At the PBEsol level, a neutral C interstitial defect in Co4Ir5 in I4/mmm (supercell size: 27 atoms, reference: pure elements) (remark: not the ground state) shows a defect formation enthalpy ΔHf of 0.5 eV. According to HISS, the (111) surface of Ti6Ga2O in Fm-3m (4.6 Å film) has a work function Φ of 4.8 eV. According to LAK, plumbic oxide (PbO2) in Pnma (remark: doubtful: the average over energy may be far from the value at the Fermi level itself, and can even change the other way) has a DOS near EF (about ±0.4 eV) of 0.525 states/eV per atom. According to r²SCAN, a thin (11-20)-oriented layer of Ge3C (~7 Å slab cut parallel to {110} of the cubic parent structure, with Si occupying the outermost Ge sites) has a DOS near EF (about ±0.2 eV) of 0.361 states/eV per atom. According to HSE06, Sn substituting for Ga in NaGaGeO4 in I-4 (1 in 5) has a calculated largest spacing between adjacent energy levels near the Fermi level of 3.574 eV, a calculated highest occupied to lowest unoccupied eigenvalue gap of 0.555 eV, a total magnetization of the cell of 1 μ_B and a max. atomic spin moment ms of 0.143 μ_B. At the rVV10 level, Ta2MnF12 in P-1 (remark: without LO-TO splitting) shows a top zone-centre optical mode of 695 1/cm. At the TASK level, AuPtTi(110) surface in I4mm (11.8 Å thick layer) shows a DOS near EF (about ±0.2 eV) of 0.481 states/eV per atom. At the HSE06 level, Ru2CaSrGe2 in P4mm shows a DOS near EF (about ±0.4 eV) of 0.236 states/eV per atom. According to r2SCAN+SOC, ZnPt5Sc2(100) surface in Pbam (5.6 Å thick layer) (remark: doubtful: it includes the strain energy of another functional's geometry) has a surface energy γ of 2.0 J m⁻². At the optB88-vdW level, Ta on the Ca site (site 2 of 2) in Pd3CaSi2 in Imm2 (1-in-6 replacement) shows a DOS near EF (about ±0.4 eV) of 0.449 states/eV per atom. At the PBEsol level, Al on the Ni site in Ag3Ni2La in P6/mmm (1-in-12 replacement) shows a DOS near EF (about ±0.4 eV) of 0.564 states/eV per atom. At the HISS level, the (100) surface of CsRbPdSe2 in Imm2 (7.6 Å film) shows a calculated energy gap of 1.1 eV. According to mBEEF, Se on the O site in PdRaO2 in Cmcm (1-in-16 replacement) (remark: doubtful: it includes the strain energy of another functional's geometry) has a substitutional energy of 1.9 eV. At the HSE06 level, Ag2Pt4Se5S in Cm shows an effective mass of electrons of 0.25 m₀. According to GW (G₀W₀@r2SCAN), neutral Ga on the Al site in AlGa2ScN4 in Amm2 (supercell size: 32 atoms) has a calculated largest spacing between adjacent energy levels near the Fermi level of 3.680 eV and a calculated highest occupied to lowest unoccupied eigenvalue gap of 3.680 eV. According to HSE06, Ga2AlBP4 in P3m1 has a calculated largest spacing between adjacent energy levels near the Fermi level of 1.505 eV and a calculated highest occupied to lowest unoccupied eigenvalue gap of 1.505 eV. At the DSH level, a neutral vacancy on the Mg sublattice (5-fold site) in CuMg2TeO6 in P1 (supercell size: 30 atoms) (remark: doubtful) shows a calculated largest spacing between adjacent energy levels near the Fermi level of 2.674 eV. At the HSE06 level, F on the O site (5-fold site) in ReCs3O4 in Imm2 (1-in-16 replacement) shows a calculated largest spacing between adjacent energy levels near the Fermi level of 2.817 eV, a calculated highest occupied to lowest unoccupied eigenvalue gap of 2.817 eV, a total magnetization of the cell of 1 μ_B and a max. atomic spin moment ms of 0.442 μ_B. At the r²SCAN level, neutral In on the Ga site (site 1 of 2) in AlGaInSb3 in Pm (supercell size: 48 atoms, reference: pure elements) shows a defect formation enthalpy ΔHf of -0.1 eV. At the PBEsol level, a neutral vacancy on the Zr sublattice in Zn2Ir4ZrHf in P4/mmm (supercell size: 32 atoms) shows a DOS near EF (about ±0.4 eV) of 0.334 states/eV per atom. According to PBEsol, chalcopyrite lithium aluminum ditelluride(110) surface (6.7 Å thick layer) has a surface energy γ of 0.4 J m⁻². According to PBEsol+D3(BJ), Ag3Na9Sb4O16 in P2 (remark: doubtful: it includes the strain energy of another functional's geometry) has a mixing energy relative to Ag3SbO4 and Na3SbO4 in the P4122 structure of 5.574 meV/atom. At the PBEsol level, As on the N site (site 6 of 7) in Cr3Ti2Hf2N7 in R3m (x_As = 14.3%) shows a lattice constant a of 3.052 Å, a c-axis length of 54.11 Å, a ⟨dNN⟩ (dopant site, 6-fold coordination) of 2.657 Å and a relative change in volume per atom of 9.129 %. According to r²SCAN, Ir3Se2Te4 in C2/m has a ΔHf of -0.4 eV/atom.